Nb2Mn4GeSi [P4/mmm] by PET-OMat-S (machine-learned potential) => elastic constant C44 67.57 GPa, Poisson's ratio (Hill average) 0.331, longitudinal speed of sound in a polycrystal 6.436 km/s, transverse speed of sound in a polycrystal 3.235 km/s, elastic Debye temperature 456.7 K
tetragonal Hg4ZnSe2Te3 [I-4m2], +1% biaxial strain parallel to (001) by hybrid DFT (HSE06) => computed band gap 0.2 eV
rhombohedral H4MnAs3NS6 [R3] by hybrid DFT (HSE06) => net magnetic moment 0.3 μB/atom
tetragonal Sn3Ir4FeLa2 [P-4m2], at the lattice parameters of La2FeIr4Ge3 by PET-OMat-S (machine-learned potential) => shear modulus (Hill average) 41.19 GPa, Young's modulus (Hill average) 116.3 GPa, elastic constant C11 249.3 GPa, elastic constant C12 185.1 GPa, elastic constant C13 206.4 GPa, elastic constant C33 309.1 GPa
monoclinic PbBa2SrTe4 [P2/m] by hybrid DFT (HSE06) => computed smallest direct gap 2.629 eV
orthorhombic Sn2IrLa [Cmcm] by optB88-vdW => density of states within about 0.2 eV of the Fermi level 0.477 states/eV per atom
Sc2Si4O11 [P-1] by rev-vdW-DF2 => mean electron effective mass 1.24 m_e
beta-beryllium monoxide by DD-RSH-CAM => computed smallest direct gap 11.45 eV, median energy of the optical transitions 18.76 eV; vs experiment: BeO (P63mc): band gap = 10.6 eV